Relaxed structures from a DFT study of Ti on In's site at the In core of the 90° Shockley partial in InP (F-43m)

They can include metastable forms and reference structures, such as a clean host or a free molecule. Learned potentials proposed many of the starting structures, and made any amorphous part.

The defect in the dipole's cell (In287P288Ti, net moment 1 μB), relaxed in r2SCAN:
576
Lattice="20.4103 -20.5032 0.021 22.9027 20.5032 -0.0398 0 0 16.707" pbc="T T T"
In 23.613 -16.656 0.013
P 11.417 -10.667 0.023
P 21.138 -7.262 0.001
P 28.303 -7.267 0
In 8.958 -6.374 0.016
In 23.547 -6.399 -0.001
In 30.703 -6.435 0.023
P 30.782 -3.867 0.009
P 37.694 -3.931 0
P 8.873 -3.826 0.015
P 23.696 -3.837 -0.006
In 3.971 -2.969 0.009
In 18.931 -2.986 -0.005
P 19.357 -0.451 -0.009
In 1.113 0.43 0.003
P 36.877 2.936 -0.006
P 22.068 2.99 -0.012
In 17.361 3.891 -0.005
In 24.484 3.867 -0.014
P 17.434 6.436 0.003
P 24.597 6.422 -0.006
P 31.882 6.362 0.04
In 19.826 7.278 -0.005
In 27.018 7.269 0
In 34.306 7.254 -0.006
P 12.645 9.783 -0.015
P 19.841 9.83 0.003
P 27.053 9.83 -0.005
In 15.038 10.621 0.031
In 22.236 10.694 -0.009
In 29.472 10.689 0.009
P 22.187 13.252 -0.015
P 29.443 13.251 -0.013
In 17.391 14.023 -0.003
In 24.592 14.109 -0.02
P 24.462 16.665 -0.037
In 19.64 17.493 -0.031
P 3.537 -0.435 0.07
Ti 8.241 0.424 0.052
In 31.866 3.783 0.113
P 15.006 13.17 0.088
In 14.502 0.585 0.175
In 33.184 -3.09 0.288
P 33.931 -0.618 0.901
In 11.985 0.58 1.437
P 36.004 -0.629 1.745
P 12.759 -3.725 1.933
In 12.675 -6.302 2.03
P 30.051 -0.498 2.006
In 25.385 0.447 1.99
In 40.85 0.449 2.041
P 11.405 3.031 2.009
In 6.752 3.892 2.029
In 13.768 3.933 2.046
In 9.063 7.277 2.027
In 23.228 17.513 2.05
P 22.843 20.059 2.047
P 17.623 -17.507 2.09
In 20.034 -16.647 2.096
P 19.911 -14.093 2.093
P 27.082 -14.064 2.064
In 15.03 -13.266 2.099
In 22.318 -13.24 2.092
P 15.036 -10.687 2.093
P 22.285 -10.683 2.088
P 29.447 -10.683 2.076
In 31.857 -9.904 2.087
In 10.216 -9.763 2.118
In 17.464 -9.823 2.094
In 24.684 -9.822 2.089
P 31.845 -7.365 2.092
P 17.518 -7.257 2.098
P 24.721 -7.266 2.086
P 10.234 -7.179 2.106
In 19.945 -6.404 2.091
In 27.12 -6.423 2.084
P 27.228 -3.864 2.075
P 5.245 -3.789 2.106
P 20.1 -3.843 2.095
In 36.515 -3.143 2.103
In 22.524 -2.967 2.078
In 29.624 -3.04 2.094
In 7.671 -2.872 2.114
In 15.279 -2.929 2.055
P 15.872 -0.433 2.102
P 22.944 -0.426 2.056
In 4.812 0.432 2.124
In 18.253 0.426 2.099
P 4.387 2.977 2.072
P 18.499 2.981 2.081
P 25.706 2.994 2.062
In 35.544 3.722 2.081
In 28.161 3.827 2.072
In 20.893 3.854 2.081
P 35.507 6.319 2.07
P 21.003 6.412 2.085
P 28.242 6.394 2.082
P 13.833 6.467 2.079
In 30.675 7.242 2.132
In 16.238 7.257 2.091
In 23.403 7.284 2.084
P 16.243 9.803 2.114
P 23.44 9.844 2.082
P 30.706 9.823 2.096
In 18.633 10.659 2.093
In 25.851 10.708 2.082
P 18.586 13.213 2.094
P 25.823 13.272 2.072
In 20.972 14.086 2.076
In 28.24 14.149 2.076
P 20.84 16.642 2.058
In 34.225 -6.544 2.222
P 7.294 -0.312 2.182
P 33.033 2.884 2.251
P 34.167 -4.005 2.409
In 32.354 0.415 2.651
P 12.293 -0.415 3.84
In 28.83 0.429 4.039
In 37.086 0.427 3.994
In 11.64 -2.882 4.086
P 26.446 -0.438 4.129
P 39.565 -0.438 4.058
In 1.142 0.435 4.149
P 14.914 2.974 4.118
P 7.863 3.102 4.147
In 39.288 3.839 4.131
In 10.254 3.931 4.114
P 10.252 6.475 4.118
P 24.444 16.654 4.142
In 19.64 17.525 4.134
P 21.226 -17.519 4.182
In 23.627 -16.66 4.184
P 16.275 -14.105 4.181
P 23.504 -14.106 4.18
In 25.901 -13.256 4.172
In 18.697 -13.246 4.18
P 11.422 -10.68 4.197
P 18.677 -10.686 4.177
P 25.853 -10.702 4.173
In 28.25 -9.875 4.169
In 13.836 -9.768 4.173
In 21.09 -9.83 4.176
P 21.141 -7.272 4.174
P 28.248 -7.332 4.174
P 13.863 -7.184 4.152
In 30.661 -6.596 4.187
In 16.313 -6.363 4.181
In 23.545 -6.402 4.171
In 9.029 -6.224 4.189
P 30.642 -4.072 4.166
P 37.705 -3.905 4.204
P 16.433 -3.8 4.186
P 23.688 -3.846 4.165
P 9.062 -3.614 4.19
In 3.946 -2.98 4.183
In 18.899 -2.965 4.176
In 26.092 -2.986 4.161
P 3.549 -0.438 4.168
P 19.348 -0.431 4.225
In 14.69 0.403 4.186
In 21.781 0.437 4.171
P 29.356 2.949 4.183
P 22.082 2.988 4.163
P 36.848 2.97 4.15
In 17.303 3.83 4.161
In 24.5 3.859 4.153
P 17.404 6.389 4.179
P 24.614 6.421 4.164
P 31.879 6.353 4.244
In 19.8 7.249 4.172
In 34.31 7.237 4.165
In 12.648 7.283 4.168
In 27.033 7.285 4.166
P 12.639 9.824 4.174
P 19.828 9.806 4.176
P 27.081 9.854 4.165
In 15.048 10.61 4.211
In 22.223 10.679 4.17
In 29.503 10.739 4.174
P 22.178 13.237 4.163
P 29.511 13.321 4.158
In 17.394 14.042 4.188
In 24.58 14.098 4.157
In 31.849 3.774 4.333
P 15.027 13.15 4.264
In 8.339 0.58 4.383
In 32.928 -3.128 4.488
P 32.255 -0.637 5.127
In 10.826 0.587 5.649
P 30.176 -0.632 5.949
P 36.125 -0.502 6.14
In 40.822 0.432 6.148
In 29.585 -3.127 6.239
In 25.355 0.462 6.243
P 11.425 3.034 6.176
In 20.885 3.84 6.247
In 13.814 3.856 6.223
In 28.127 3.858 6.244
P 13.832 6.413 6.238
In 9.064 7.272 6.22
P 25.804 13.244 6.244
In 20.974 14.095 6.248
In 28.218 14.109 6.241
P 20.837 16.654 6.226
In 23.226 17.524 6.227
P 22.853 20.074 6.193
P 17.599 -17.518 6.263
In 20.018 -16.661 6.268
P 19.901 -14.104 6.271
P 27.079 -14.067 6.276
In 22.31 -13.25 6.269
In 15.072 -13.222 6.27
P 15.054 -10.656 6.257
P 22.277 -10.691 6.267
P 29.448 -10.683 6.26
In 31.852 -9.881 6.288
In 10.217 -9.76 6.28
In 17.48 -9.813 6.264
In 24.676 -9.831 6.259
P 17.531 -7.254 6.255
P 24.707 -7.276 6.262
P 31.845 -7.34 6.299
P 10.23 -7.172 6.275
In 27.109 -6.451 6.264
In 19.954 -6.403 6.26
In 12.671 -6.297 6.262
P 27.192 -3.897 6.261
P 5.202 -3.842 6.263
P 20.107 -3.847 6.253
P 12.74 -3.713 6.266
In 36.508 -3.05 6.277
In 22.529 -2.975 6.256
In 7.613 -2.917 6.264
In 15.246 -2.911 6.296
P 6.982 -0.433 6.325
P 22.948 -0.436 6.257
In 4.616 0.426 6.303
In 18.11 0.432 6.302
P 4.375 2.984 6.262
P 18.479 2.977 6.253
P 25.687 3.006 6.253
In 35.638 3.844 6.281
In 6.749 3.886 6.263
P 20.998 6.401 6.257
P 28.232 6.418 6.262
P 35.556 6.405 6.256
In 16.227 7.243 6.269
In 23.401 7.268 6.251
In 30.663 7.271 6.307
P 16.241 9.793 6.297
P 23.433 9.828 6.255
P 30.701 9.844 6.27
In 18.634 10.647 6.265
In 25.845 10.685 6.253
P 18.595 13.199 6.266
In 34.237 -6.533 6.368
P 15.646 -0.373 6.406
P 33.218 2.94 6.433
P 34.192 -3.988 6.485
In 33.844 0.463 6.823
P 10.57 -0.436 8.029
In 29.127 0.437 8.191
In 37.364 0.403 8.174
In 25.892 -13.202 8.348
P 25.871 -10.652 8.35
In 28.276 -9.823 8.346
P 13.895 -7.228 8.326
In 16.335 -6.394 8.347
P 16.485 -3.84 8.341
P 23.696 -3.837 8.347
In 18.929 -2.984 8.347
In 26.102 -2.959 8.342
In 11.27 -2.903 8.259
P 39.752 -0.453 8.285
P 19.359 -0.45 8.338
P 26.64 -0.43 8.258
In 21.763 0.442 8.326
P 36.878 2.935 8.348
P 7.928 2.983 8.329
P 22.069 2.991 8.341
P 29.389 2.979 8.311
P 14.997 3.106 8.334
In 10.289 3.892 8.276
In 17.372 3.9 8.347
In 24.485 3.867 8.339
In 39.293 3.852 8.326
P 10.252 6.439 8.301
P 24.598 6.422 8.347
In 12.653 7.246 8.325
In 19.83 7.282 8.348
In 34.306 7.256 8.347
P 12.647 9.789 8.339
P 27.053 9.829 8.348
In 22.237 10.694 8.344
P 22.184 13.252 8.339
P 29.441 13.25 8.339
In 24.589 14.106 8.333
P 24.456 16.662 8.316
In 19.642 17.494 8.323
P 21.214 -17.521 8.36
In 23.61 -16.656 8.365
P 16.28 -14.093 8.362
P 23.508 -14.097 8.358
In 18.701 -13.238 8.362
P 11.416 -10.663 8.375
P 18.676 -10.677 8.357
In 13.843 -9.798 8.351
In 21.09 -9.822 8.356
P 21.138 -7.262 8.354
P 28.303 -7.267 8.354
In 8.952 -6.363 8.369
In 23.547 -6.399 8.352
In 30.703 -6.435 8.376
P 30.783 -3.867 8.363
P 37.696 -3.93 8.354
P 8.851 -3.809 8.367
In 3.966 -2.978 8.361
P 3.527 -0.442 8.425
In 1.105 0.428 8.36
In 8.182 0.409 8.393
P 17.44 6.443 8.357
P 31.882 6.363 8.393
In 27.018 7.269 8.353
P 19.842 9.833 8.357
In 15.041 10.624 8.385
In 29.472 10.688 8.361
P 15.007 13.173 8.441
In 17.393 14.024 8.35
In 14.54 0.593 8.545
In 31.865 3.783 8.466
In 33.185 -3.09 8.642
P 33.932 -0.618 9.255
In 12.051 0.594 9.815
P 36.005 -0.63 10.099
P 12.755 -3.718 10.278
In 25.385 0.448 10.343
P 17.624 -17.508 10.445
P 19.912 -14.095 10.448
P 27.08 -14.06 10.421
In 22.319 -13.24 10.446
P 15.037 -10.687 10.444
P 22.285 -10.683 10.442
P 29.447 -10.682 10.43
In 31.857 -9.903 10.441
In 17.464 -9.823 10.447
In 24.685 -9.822 10.443
P 31.845 -7.364 10.446
P 17.519 -7.257 10.449
P 24.721 -7.266 10.439
In 19.945 -6.403 10.444
In 27.12 -6.423 10.438
In 12.674 -6.296 10.381
P 27.228 -3.863 10.428
P 20.101 -3.842 10.446
In 22.524 -2.966 10.431
In 29.624 -3.04 10.447
In 15.281 -2.928 10.408
P 30.05 -0.498 10.359
P 22.944 -0.425 10.409
In 40.856 0.448 10.4
P 4.387 2.978 10.425
P 11.419 3.037 10.367
P 18.503 2.983 10.435
P 25.706 2.995 10.415
In 35.544 3.722 10.434
In 28.161 3.827 10.426
In 6.751 3.896 10.392
In 13.781 3.94 10.4
In 20.895 3.855 10.435
P 35.507 6.319 10.422
P 21.004 6.412 10.438
P 28.242 6.395 10.436
P 13.838 6.474 10.434
In 9.063 7.278 10.383
In 16.243 7.261 10.446
In 23.403 7.282 10.438
P 23.437 9.841 10.436
In 18.635 10.662 10.447
In 25.847 10.701 10.436
P 18.587 13.215 10.448
P 25.813 13.262 10.426
In 20.974 14.087 10.43
In 28.23 14.13 10.431
P 20.842 16.644 10.413
In 23.23 17.513 10.406
P 22.853 20.061 10.414
In 20.035 -16.649 10.452
In 15.03 -13.266 10.451
In 10.215 -9.758 10.47
P 10.231 -7.172 10.457
P 5.224 -3.814 10.462
In 36.516 -3.143 10.457
In 7.648 -2.913 10.496
P 15.905 -0.441 10.464
In 4.779 0.433 10.487
In 18.277 0.426 10.456
In 30.676 7.243 10.486
P 16.245 9.807 10.468
P 30.706 9.824 10.45
In 34.226 -6.544 10.576
P 7.229 -0.377 10.61
P 33.032 2.885 10.604
P 34.167 -4.004 10.763
In 32.353 0.415 11.004
P 12.318 -0.419 12.207
In 37.086 0.427 12.347
In 11.646 -2.883 12.438
P 39.565 -0.438 12.413
In 28.829 0.429 12.392
P 21.229 -17.52 12.538
In 23.629 -16.661 12.54
P 16.275 -14.104 12.533
P 23.505 -14.106 12.535
In 25.901 -13.254 12.528
In 18.696 -13.246 12.533
P 11.422 -10.68 12.547
P 18.676 -10.686 12.53
P 25.853 -10.701 12.529
In 28.25 -9.874 12.522
In 13.836 -9.769 12.524
In 21.09 -9.83 12.529
P 21.14 -7.271 12.527
P 28.248 -7.331 12.527
P 13.864 -7.186 12.5
In 30.661 -6.596 12.54
In 16.314 -6.366 12.533
In 23.545 -6.402 12.524
P 30.642 -4.071 12.519
P 16.437 -3.803 12.537
P 23.687 -3.845 12.518
In 3.95 -2.984 12.544
In 18.902 -2.964 12.528
In 26.092 -2.985 12.514
P 26.444 -0.438 12.482
In 1.156 0.434 12.52
In 14.713 0.399 12.539
In 21.789 0.438 12.529
P 29.355 2.949 12.537
P 14.917 2.971 12.474
P 22.084 2.989 12.519
P 36.848 2.971 12.504
P 7.864 3.106 12.507
In 17.305 3.83 12.515
In 39.288 3.839 12.485
In 10.258 3.933 12.467
In 24.501 3.859 12.508
P 17.406 6.389 12.533
P 24.615 6.422 12.518
P 10.253 6.476 12.473
In 19.801 7.25 12.526
In 34.309 7.237 12.517
In 12.649 7.285 12.52
In 27.034 7.284 12.52
P 12.64 9.825 12.528
P 19.829 9.806 12.53
P 27.081 9.853 12.519
In 22.224 10.68 12.525
In 29.503 10.738 12.53
P 22.179 13.238 12.518
P 29.512 13.319 12.514
In 17.395 14.042 12.542
In 24.581 14.099 12.513
P 24.446 16.655 12.498
In 19.64 17.525 12.489
In 9.032 -6.228 12.55
P 37.705 -3.905 12.559
P 9.068 -3.62 12.557
P 3.571 -0.438 12.556
P 19.358 -0.432 12.587
P 31.878 6.353 12.597
In 15.049 10.61 12.565
P 15.027 13.151 12.618
In 8.348 0.586 12.737
In 31.849 3.774 12.687
In 32.928 -3.127 12.842
P 32.254 -0.637 13.48
In 10.833 0.586 14.004
P 30.175 -0.632 14.303
P 36.123 -0.502 14.492
In 40.821 0.434 14.502
P 11.42 3.034 14.534
P 17.6 -17.517 14.617
In 20.019 -16.66 14.623
P 19.901 -14.103 14.624
P 27.081 -14.066 14.632
In 15.072 -13.222 14.622
In 22.31 -13.25 14.623
P 15.053 -10.656 14.609
P 22.276 -10.691 14.621
P 29.448 -10.681 14.614
In 31.853 -9.881 14.642
In 10.219 -9.767 14.633
In 17.48 -9.813 14.617
In 24.675 -9.83 14.613
P 17.531 -7.254 14.608
P 24.707 -7.275 14.616
P 10.235 -7.182 14.629
In 27.109 -6.451 14.618
In 19.954 -6.403 14.614
In 12.676 -6.307 14.613
P 27.191 -3.896 14.614
P 5.218 -3.83 14.622
P 20.107 -3.847 14.606
P 12.755 -3.725 14.61
In 29.584 -3.127 14.592
In 36.507 -3.05 14.63
In 22.529 -2.975 14.61
In 7.633 -2.901 14.638
In 15.254 -2.917 14.647
P 22.951 -0.436 14.616
In 25.357 0.462 14.6
P 4.38 2.983 14.617
P 18.477 2.977 14.609
P 25.688 3.006 14.607
In 20.883 3.841 14.602
In 35.637 3.845 14.634
In 6.752 3.887 14.631
In 13.808 3.856 14.574
In 28.127 3.858 14.599
P 13.831 6.412 14.591
P 20.998 6.401 14.611
P 28.232 6.417 14.617
P 35.556 6.405 14.608
In 16.225 7.242 14.623
In 9.064 7.276 14.574
In 23.401 7.27 14.605
P 23.435 9.83 14.609
P 30.701 9.843 14.625
In 18.633 10.646 14.619
In 25.847 10.689 14.606
P 18.595 13.199 14.62
P 25.81 13.25 14.598
In 20.974 14.094 14.603
In 28.226 14.118 14.596
P 20.838 16.654 14.58
In 23.227 17.524 14.583
P 22.851 20.074 14.551
P 31.845 -7.34 14.653
In 34.236 -6.533 14.721
In 4.673 0.431 14.68
In 18.113 0.431 14.661
In 30.663 7.269 14.661
P 16.241 9.792 14.651
P 34.191 -3.988 14.839
P 7.072 -0.395 14.779
P 15.65 -0.379 14.765
P 33.217 2.94 14.786
In 33.842 0.463 15.176
P 10.471 -0.49 16.36
In 29.128 0.437 16.546
In 37.36 0.403 16.525
In 11.3 -2.917 16.607
P 39.747 -0.454 16.635
P 26.642 -0.431 16.613
In 10.259 3.877 16.629
P 21.216 -17.52 16.713
P 16.279 -14.091 16.715
P 23.508 -14.097 16.711
In 18.7 -13.237 16.715
In 25.892 -13.201 16.702
P 18.674 -10.676 16.711
P 25.871 -10.652 16.703
In 13.844 -9.801 16.705
In 21.09 -9.822 16.709
In 28.276 -9.822 16.699
P 13.897 -7.232 16.681
In 16.336 -6.395 16.702
P 16.487 -3.842 16.697
In 26.102 -2.96 16.696
In 21.761 0.442 16.683
P 7.913 2.906 16.684
P 29.39 2.978 16.665
P 14.981 3.096 16.688
In 39.292 3.853 16.679
P 10.245 6.43 16.653
In 12.647 7.239 16.678
